First-principles data

Q: What does r2SCAN ΔSCF give for a Ge-for-Mg substitution in magnesia (charge +2, atom: Mg with 6 O at 2.05 to 2.33 Å, 4.3 Å from the defect) (remark: such values missed their lab check, which had only other elements; the frozen core may make Mg's shifts 10 to 20% too large)?
A: The Mg 2p BE shift vs. pristine crystal is 0.83 eV, the initial-state Mg 2p binding-energy shift with respect to the pristine crystal is 0.83 eV and the final-state relaxation contribution to the Mg 2p BE shift from the perfect-lattice value is 0.00 eV.

Task: estimate the ωB97M(2) with measured sublimation enthalpies result for the reaction Ru(C2H5)Cp(CO)2(g) + 6 H2(g) + NH3(g) → Ru(s) + HCN(g) + 2 CO(g) + 6 CH4(g) (remark: the same calculation in ωB97M-V missed its lab check).
Answer: enthalpy change of the reaction at 298 K -2.66 eV

Q: What does r2SCAN meta-GGA give for an O atom (bonded to 2 In and 1 Zn at 1.99 to 2.09 Å) in low-density a-InGaZnO4 (ρ = 5.24 g/cm³) (defect-free, melt-quenched sample 7) (remark: such values missed their lab check; a learned potential made the glass)?
A: The electric quadrupole coupling constant C_Q of the O-17 nucleus is 5.17 MHz and the EFG asymmetry parameter η is 0.81.

Q: What does ωB97M-V//ωB97X-D3(BJ) give for the gas-phase ion-pair formation e⁻ + HfH(vinyl)3 → HfH(vinyl)2⁺ + C2H3⁻ + e⁻ (remark: not checked against measurements)?
A: The thermodynamic threshold (T = 0 K) is 9.21 eV.

Task: estimate the PBE0-D3(BJ)/SMD//B3LYP-D4 result for the Al–O bond-breaking reaction between HF2⁻ and Al(OH)2(H2O)-OSi(OH)3 (aluminum silicate in the cluster approximation) under aqueous conditions (3 additional explicit water molecules, 1 M etchant, pathway in which the metal first binds the incoming group) (remark: this method missed its lab check; the change with temperature is unreliable; the metal has fewer neighbors than in many solids, so may react far more easily than its film; the metal may hold too few waters; ωB97M-V's barriers on metals are below measured ones; forms with a further bridge, which can be much lower, were left out).
Answer: per-bond log10 TST rate (rate in s⁻¹) for 1 M etchant at T = 80 °C 4.2

Task: estimate the HSE06-D3(BJ)//r2SCAN+rVV10 result for the reaction O-H* + WF6 → O-WF5* + HF (first ligand exchange) on hydroxylated wurtzite ZnO(0001), with 5.6 bridging OH per nm² (1.08 nm² cell) (remark: not checked against measurements; a more strongly bound state lies off this path; other bonds change too; the polar slab has an unscreened field).
Answer: pre-reaction adsorption energy, negative when bound -3.02 eV

Task: estimate the PBEsol (partly with r2SCAN force constants) + T-matrix and Boltzmann transport result for a Pt-for-C substitution in 3C-carborundum (+2 charge state, excluding phonon scattering by free carriers) (remark: the same calculation in r2SCAN missed its lab check on dopants that give free carriers; the defect's scattering is probably a little low; from a small supercell, whose images affect the defect strongly).
Answer: lattice thermal conductivity κL (300 K, 1e17 defects/cm³) 480 W/m-K, kL (300 K, defect conc. 1e18 cm⁻³) 464 W/m-K, κ_lat(300 K) at a defect concentration of 1×10¹⁹ cm⁻³ 371 W/m-K and lattice thermal conductivity at 300 K for a defect concentration of 1 × 10²⁰ cm⁻³ 158 W/m-K

Task: estimate the RPBE//rev-vdW-DF2 result for the reaction Ni(CH3)Cl* + H* → NiCl* + CH4* on Al/Ni-terminated NiAl(110) (remark: this method puts whole depositions too far uphill).
Answer: energy change of the surface reaction, each species adsorbed on its own -0.58 eV

Task: estimate the RPBE result for Cu in Fm-3m (under a constant hydrostatic pressure of 8 GPa, in tension along [111], other stresses relaxed, stress and strain counted from the hydrostatic state) (remark: not checked against measurements; in r2SCAN an instability sets in before the peak).
Answer: theoretical tensile strength, taken at the first true-stress peak 26.3 GPa and engineering tensile strain at peak stress 25 %

Task: estimate the r2SCAN meta-GGA result for an O atom (bonded to 3 Ga; 3.51 Å from the defect) at interstitial H (charge -1; as a hydroxyl; nearest metals Ga at 2.4 Å, Ga at 2.4 Å, Ga at 2.8 Å, Ga at 3.2 Å and Ga at 3.4 Å) in Ga2O3 in the amorphous phase (remark: such values missed their lab check; a learned potential made the glass; metals trap two of the electrons, and in HSE06 such forms are almost never as stable as charge +1; includes a lasting rearrangement of the glass).
Answer: electric quadrupole coupling constant C_Q of the O-17 nucleus 4.20 MHz and EFG asymmetry parameter η 0.52

Task: estimate the scalar-relativistic ωB97M-V result for the isolated neutral Cs–Bi diatomic system (energies in the center-of-mass system, classical scattering by the repulsive branch of the lowest state identified) (remark: not checked against measurements).
Answer: diffusion cross-section Q⁽¹⁾ at E = 100 eV 6.71 Å², diffusion cross-section Q⁽¹⁾ at E = 300 eV 4.24 Å², diffusion cross-section Q⁽¹⁾ at E = 1000 eV 2.42 Å² and diffusion cross-section Q⁽¹⁾ at E = 3000 eV 1.34 Å²

Q: What does PBE0-D3(BJ)/SMD//B3LYP-D4 with no outer waters give for the aqueous conversion of [Ga(C3H2O4)(OH)(H2O)3] (octahedral, singlet, ligand bound by 2 carboxyl O) to [Ga(C3H2O4)(OH)(H2O)2] (trigonal bipyramidal, singlet, ligand bound by 2 carboxyl O) (balanced by liquid water; ligand, in any protonation state: malonate) (remark: not checked against measurements)?
A: The standard Gibbs free energy change at 25 °C is 0.1 kJ/mol.

Q: What does RPBE ΔSCF on r2SCAN+rVV10 geometries give for a C atom (bonded to H, 2 C and Zr; one of 5 alike) of intact adsorbed ZrCp(NMe2)3 on bare Rh(111) surface (adsorbate coverage of 1.01 per nm²) (remark: not checked against measurements; the hole is probably overscreened in this small cell; a charge-transfer final state, so the main line may lie higher)?
A: The core-level C 1s binding-energy shift (relative to C bonded to H, 2 C and Zr in gaseous ZrCp(NMe2)3, after adding the adsorbate-free surface's work function) is 0.15 eV.

Task: estimate the rev-vdW-DF2 result for an atomic F adlayer on the Ni/Si-terminated NiSi(010) surface (b < a < c) (lateral cell area: 1.16 nm²) (remark: not checked against measurements; the surface itself rearranges; at best metastable in rev-vdW-DF2; may be far too high, as forms that rebuild the surface were set aside).
Answer: adlayer formation energy per adsorbate at 13.9/nm², with gas-phase F2 as the reference state -3.70 eV and adlayer formation energy per adsorbate at 14.7/nm², with gas-phase F2 as the reference state -3.58 eV

Q: What does rev-vdW-DF2 give for pseudomorphic Re on Ti(0001) (remark: the same calculation in r2SCAN+rVV10 missed its lab check on wetting; the slab's magnetism may be an artefact)?
A: The energy change per atom on transferring metal from its unstrained bulk to monolayer 1 (negative when it wets) is 0.25 eV, the energy per atom to add ML 2, referenced to strain-free bulk metal is 0.26 eV, the change in surface energy on adding the first monolayer, relative to the bulk metal is 0.55 J/m², the binding energy per atom of the first monolayer relative to free atoms (positive = bound) is 7.83 eV and the first-monolayer subsurface energy relative to the surface overlayer, per atom (negative if burial is favoured) is -0.60 eV.

Task: estimate the ωB97X-D3(BJ) result for the gas-phase oxidative addition Ir(CH2CHCH2)(CO)2 + SiH2Cl2 → Ir(CH2CHCH2)(SiH2Cl)Cl(CO)2.
Answer: q_Hirshfeld(Ir) in the first reactant 0.00 e, reacting Si-Cl bond distance in reactant 2 2.04 Å, MBO(Si–Cl) for the reacting bond in the second reactant 1.18 and Hirshfeld atomic charge q(Si) in the second reactant 0.35 e

Q: What does r2SCAN meta-GGA give for Hf0.5Zr0.5O2 (polar orthorhombic Pca2₁) doped with Yb on 12.5% of the cation sublattice and charge-balanced by vacancies on 3.12% of O sites (stress-free, one SQS (Hf14Zr14Yb4O62), homogeneous switching, polar layers become spacers and spacers become polar) (remark: the same calculation in r2SCAN+rVV10 missed its lab check; real films switch at far lower fields)?
A: The intrinsic Ec from the steepest slope of the path (forward) is 6.3 MV/cm and the theoretical intrinsic coercivity from the steepest slope of the polarization-reversal path, backward is 1.6 MV/cm.

Task: estimate the HSE06 hybrid DFT result for N replacing one P atom in isolated phosphorene.
Answer: stable charge state at midgap Fermi level 0.00 e and exclusively stable charge state 0.00 e

Q: What does DD-r2SCAN give for a vacancy of O in monoclinic ZrO2 in P21/c (on the O site with 4 Zr neighbours at a mean 2.21 Å, net spin 0 μB at charge 0 and 1 μB at charge -1)?
A: The ΔQ (0/-1) is 1.64 amu^½ Å and the largest atomic displacement between the 0 and -1 charge states is 0.11 Å.

Q: What does r2SCAN+rVV10//rev-vdW-DF2 give for the elementary step Al(CH3)Cl2* + * → AlCl2* + CH3* on Mo(321) (remark: this method puts whole depositions too far uphill)?
A: The energy change of the surface reaction, each species adsorbed on its own is -0.59 eV.

Task: estimate the r2SCAN meta-GGA result for an In atom (bonded to 5 O; 2.50 Å from the defect) at interstitial H (charge +1; as a hydroxyl; nearest metals In at 2.5 Å, In at 2.6 Å, In at 2.8 Å, Ga at 3.1 Å and In at 3.1 Å) in amorphous mixed oxide of indium, gallium and zinc in the atomic proportions 4:1:1 (remark: not checked against measurements; a learned potential made the glass; without the cell's charged background, about 0.2 eV higher per unit of positive charge; with the core hole its sign may differ).
Answer: initial-state In 1s core-level binding energy shift relative to the In average in the defect-free film 0.11 eV and ΔEB(In 1s, initial state) with respect to the same site in the defect-free cell 0.41 eV

Q: What does HSE06 + Boltzmann transport with a constant relaxation time give for Ca2Ni12As7 in P-6 (r2SCAN-relaxed structure) (remark: the same calculation in r2SCAN missed its lab check on Hall coefficients for a constant mean free path; the mean Hall coefficient's sign depends on the scattering that is assumed; so anisotropic that a polycrystal's value can lie far from the mean)?
A: The ordinary Hall coefficient R0 at 295 K in a weak field parallel to a (negative for electron-like carriers) is 1.54 ×10⁻¹⁰ m³/C, the ordinary Hall coefficient R0 in the low-field limit (T = 295 K, H ∥ c, negative for electrons) is -4.44 ×10⁻¹⁰ m³/C and the low-field ordinary Hall constant at 295 K, averaged over field directions (positive if hole-like) is -0.454 ×10⁻¹⁰ m³/C.

Task: estimate the B3LYP-D4/C-PCM result for the first transition state in the aqueous cleavage of the Si-O bond of Si(C3H7)(OH)2-OSiH3 (a cluster model of a low-k film or a silane's monolayer) by OH⁻ (3 further explicit waters, etchant at 1 mol/L, associative path; at this point: Si-O forms).
Answer: internuclear distance of the scissile Si–O bond to the leaving group 1.700 Å, magnitude of the imaginary frequency ν‡ 177 1/cm, silicon–oxygen separation along the forming bond 2.339 Å and angle of the bond being formed to the leaving-group bond 173 deg

Task: estimate the r2SCAN meta-GGA result for Si3Ge in the P-4m2 structure with 1.04% substitution of Si by Al (3.8×10²⁰ cm⁻³) (ordered alloy, periodic array of neutral dopants, site beside 2 Si and 2 Ge, at the undoped r2SCAN lattice, site symmetry mm2, no spin-orbit coupling) (remark: not checked against measurements; another form is close in energy, and other methods may prefer it).
Answer: root-mean-square matrix element for hole scattering by dopants, multiplied by the cell volume, at wavevector transfer 0.49 Å⁻¹ and 0.25 eV from the band edge 53 eV Å³

Task: estimate the r2SCAN + transition-state theory with r2SCAN vibrations result for V_Ru-V_Al divacancy in Ru2Al3 in I4/mmm (remark: this method missed its lab check on diffusion in compounds; uses lower magnetic states in which it wasn't relaxed).
Answer: log10 D_defect (cm²/s) at 300 °C, in-plane (⊥ c) -17.9

Q: What does r2SCAN ΔSCF on r2SCAN+rVV10 geometries give for a C atom (in C2H5; bonded to 3 H and C) of reacted ZnEt2 (split into C2H5Zn (on Al) and C2H5 (on Al)) on bare Al(111) surface (adsorbate coverage of 0.91 per nm²) (remark: its lab check passed, but had no case like this; other products may be lower)?
A: The carbon 1s electron binding energy below the Fermi level after calibration against a single experimental peak is 284.37 eV.

Q: What does BEEF-vdW on rescaled rev-vdW-DF2 geometries give for I_Si in CoSi2(110) (Co/Si-terminated, site depth 1.9 Å) (remark: the same calculation in rev-vdW-DF2 missed its lab check on pure metals)?
A: The substitution energy ΔE_sub (I source: HI gas minus 0.5 H2, Si sink: solid Si) is 3.41 eV and the energy change on moving the impurity to this site from an equivalent site 3.8 Å below the surface is -0.26 eV.

Q: What does r2SCAN+rVV10 give for the reaction Si-CH3 + HCl → Si-Cl + CH4 of one molecule with one Si-CH3 bond in OSG (SiCOH) with one methyl group per Si atom (modeled as Si22C22O33H66) (after reaction at one Si–C bond (1.84 Å) chosen for its low-lying transition state, where the attacked Si had 3 O and 1 C neighbors and the leaving C had 3 H and 1 Si, at 111°, 111° and 112° to the bond) (remark: the glass is a bond-switching model)?
A: The net Bader charge of the silicon atom under attack is 3.18 e and the QTAIM charge of the molecule's Cl atom is -0.77 e.

Q: What does ωB97M-V//ωB97X-D3(BJ) give for gaseous InMe(NH3) (name: ammine(methyl)indium)?
A: The multiplicity of the electronic ground state is 1.

Q: What does DFT (PBEsol) give for Sn at the coincidence interface of Mo(110) with β-Si3N4(0001) (one solute atom per 1.05 nm², matched at 15:2 surface cells, rotated by 19.5°, Si3N4 strained by 3.6% and 1.5%) (remark: not checked against measurements; an idealized interface, with no sites tried inside the Si3N4)?
A: The minimum segregation energy over all sites, relative to a substitutional site in bulk Mo (negative if bound) is -1.03 eV.

Q: What does ωB97X-D3(BJ) give for gaseous GaMe(nPr) (name: methyl(propyl)gallium)?
A: The net Hirshfeld charge on the Ga atom is 0.29 e, the Hirshfeld partial charge on the methyl (Me) ligand is -0.16 e, the Hirshfeld charge on the propyl ligand is -0.13 e, the Hirshfeld spin on Ga is 0.73, the Hirshfeld-partitioned spin population of the methyl fragment is 0.12 and the Hirshfeld spin population on the propyl ligand is 0.14.

Q: What does ωB97M-V//ωB97X-D3(BJ) give for the RuBr2(CO)⁻ + CO channel of dissociative attachment to RuBr2(CO)2 in the gas phase (remark: not checked against measurements)?
A: The thermodynamic threshold (T = 0 K) is -1.75 eV.